{"formula": "VW7", "sg": "P4/mmm", "case": "neutral W vacancy (site 2 of 4), 32-atom cell, V-rich", "xc": "r²SCAN", "formation energy [eV]": 4.34}
{"formula": "SrZr₂Pt₂", "sg": "I4/mmm, #139", "case": "neutral oxygen interstitial, 25-atom supercell, referenced to the pure elements", "xc": "GGA-PBEsol", "formation energy [eV]": -3.26}
{"formula": "CdS", "sg": "R3m", "case": "neutral S vacancy (site 4 of 4), 32-atom cell, Cd-rich", "xc": "HSE", "formation energy [eV]": 1.50}
{"formula": "MgCd₄Zn₃S₈", "sg": "Pm, #6", "case": "neutral cadmium vacancy (site 4 of 4), 32-atom supercell, referenced to the pure elements", "xc": "r²SCAN", "formation energy [eV]": 4.48}
{"formula": "LaPtSbO₆", "sg": "P312, #149", "case": "neutral antimony interstitial, 54-atom supercell, referenced to the pure elements", "xc": "r²SCAN", "formation energy [eV]": 2.65}
{"formula": "Ag₄SnBi", "sg": "F4̄3m, #216", "case": "neutral hydrogen interstitial, 24-atom supercell, referenced to the pure elements", "xc": "GGA-PBEsol", "formation energy [eV]": 0.40}
{"formula": "Ca2NiZn7", "sg": "P-4m2", "case": "neutral Zn vacancy (site 1 of 5), 30-atom cell, from the pure elements", "xc": "r²SCAN", "remark": "doubtful", "formation energy [eV]": 0.51}
{"formula": "InAlAsSb", "sg": "P3m1, #156", "case": "neutral antisite indium on the arsenic sublattice (next to 1 Al and 3 In), 32-atom supercell, referenced to the pure elements", "xc": "r²SCAN", "remark": "doubtful", "formation energy [eV]": 2.29}
{"formula": "YAu₂GaAl", "sg": "P4/nmm, #129", "case": "neutral aluminum vacancy, 30-atom supercell, referenced to the pure elements", "xc": "PET-OMAD-S (machine-learned potential)", "formation energy [eV]": 2.06}
{"formula": "InGa3Se2S2", "sg": "P-3m1", "case": "neutral Ga vacancy (next to 1 In and 3 S), 48-atom cell, from the pure elements", "xc": "r²SCAN+D3(BJ)", "formation energy [eV]": 2.71}
{"formula": "AgBiW2O8", "sg": "I-4", "case": "neutral Li interstitial, 24-atom cell, from the pure elements", "xc": "GGA-PBEsol", "remark": "doubtful: the cell isn't fully relaxed", "formation energy [eV]": -0.68}
{"formula": "In₆Ga₂TeSe₇", "case": "neutral antisite tellurium on the gallium sublattice (next to 1 In, 1 Se and 2 Te) in a sheet, 32-atom supercell, referenced to the pure elements", "xc": "r²SCAN", "formation energy [eV]": 2.18}
{"formula": "Fe2Pt4Ni5", "sg": "C2/m", "case": "neutral Ni vacancy (next to 3 Fe, 5 Ni and 4 Pt), 33-atom cell, from the pure elements", "xc": "PET-OMat-S (machine-learned potential)", "formation energy [eV]": 1.50}
{"formula": "YbHg", "sg": "Pm3̄m, #221", "case": "neutral antisite ytterbium on the mercury sublattice, 32-atom simulation cell, Yb-rich chemical potentials", "xc": "optPBE-vdW", "remark": "doubtful: it includes the strain energy of another functional's geometry", "formation energy [eV]": 0.28}
{"formula": "GaAl₆Sb₇", "sg": "R3m, #160", "case": "neutral antimony vacancy (site 2 of 7), 42-atom supercell, referenced to the pure elements", "xc": "r²SCAN+rVV10", "formation energy [eV]": 3.82}
{"formula": "Ti3TaN", "sg": "Pm-3m", "case": "neutral Ti vacancy, 40-atom cell, from the pure elements", "xc": "PET-OMat-S (machine-learned potential)", "formation energy [eV]": 3.59}
{"formula": "Sc5RuNi2", "sg": "I4/mcm", "case": "neutral B interstitial, 32-atom cell, from the pure elements", "xc": "PET-OMat-S (machine-learned potential)", "formation energy [eV]": 0.11}
{"formula": "Mg₂TeO₅", "sg": "C2/c, #15", "case": "neutral antisite magnesium on the tellurium sublattice, 48-atom supercell, referenced to the pure elements", "xc": "TM", "remark": "doubtful: it includes the strain energy of another functional's geometry", "formation energy [eV]": 3.38}
{"formula": "Rh5NiIn6", "sg": "P2/m", "case": "neutral In vacancy (next to 6 In, 1 Ni and 7 Rh), 24-atom cell, from the pure elements", "xc": "HSE", "remark": "doubtful: it includes the strain energy of another functional's geometry", "formation energy [eV]": 2.29}
{"formula": "Rh3Ni3Cu2Al8", "sg": "P4/mmm", "case": "neutral Rh-on-Al antisite (14-fold site), 32-atom cell, from the pure elements", "xc": "r²SCAN", "formation energy [eV]": 1.41}
{"formula": "La₂Ag₃Zn₄In", "sg": "P4̄m2, #115", "case": "neutral antisite indium on the silver sublattice (5-fold site), 30-atom supercell, referenced to the pure elements", "xc": "HSE", "remark": "doubtful: it includes the strain energy of another functional's geometry", "formation energy [eV]": -0.44}
{"formula": "quadruple perovskite Fe₄Cu₃CdO₁₂", "case": "neutral iron vacancy, 40-atom supercell, referenced to the pure elements", "xc": "r²SCAN+rVV10", "remark": "doubtful: it includes the strain energy of another functional's geometry", "formation energy [eV]": 5.59}
{"formula": "ScAlN₂", "sg": "Pmm2, #25", "case": "neutral aluminum vacancy (site 1 of 3), 48-atom supercell, referenced to the pure elements", "xc": "GGA-PBEsol", "formation energy [eV]": 7.19}
{"formula": "SnSi₂Ge₃", "sg": "Pm, #6", "case": "neutral antisite germanium on the silicon sublattice (site 2 of 4), 24-atom supercell, referenced to the pure elements", "xc": "HSE", "remark": "doubtful: it includes the strain energy of another functional's geometry", "formation energy [eV]": -0.03}
{"formula": "Ba4SbS2", "sg": "P21/m", "case": "neutral Ba interstitial, 28-atom cell, from the pure elements", "xc": "PET-MAD-S 1.6 (machine-learned potential)", "formation energy [eV]": 2.49}
{"formula": "Hf₂Zr₂N₃", "sg": "P1̄, #2", "case": "neutral nitrogen vacancy (next to 3 Hf and 3 Zr), 28-atom supercell, referenced to the pure elements", "xc": "r²SCAN", "remark": "doubtful", "formation energy [eV]": 3.84}
{"formula": "MgZn₆O₇", "sg": "Imm2, #44", "case": "neutral oxygen vacancy (site 3 of 4), 28-atom supercell, referenced to the pure elements", "xc": "GGA-PBEsol", "formation energy [eV]": 3.81}
{"formula": "Sn₂HgS₃", "sg": "I4/mmm, #139", "case": "neutral mercury vacancy, 30-atom supercell, referenced to the pure elements", "xc": "vdW-DF-C09", "remark": "doubtful: it includes the strain energy of another functional's geometry", "formation energy [eV]": 0.60}
{"formula": "Ga₂AlN₃", "sg": "P4̄m2, #115", "case": "neutral gallium vacancy (site 3 of 3), 48-atom supercell, referenced to the pure elements", "xc": "r²SCAN+D4", "remark": "doubtful: it includes the strain energy of another functional's geometry", "formation energy [eV]": 7.53}
{"formula": "ZrCrGe", "sg": "P31m", "case": "neutral Zr-on-Cr antisite, 27-atom cell, from the pure elements", "xc": "GGA-PBEsol", "formation energy [eV]": 0.05}
{"formula": "SnZnSeTe", "sg": "Cm", "case": "neutral Se vacancy, 36-atom cell, from the pure elements", "xc": "rVV10", "formation energy [eV]": 1.66}
{"formula": "CrAu12In3", "sg": "P4/mmm", "case": "neutral O interstitial, 32-atom cell, from the pure elements", "xc": "r²SCAN", "formation energy [eV]": 0.06}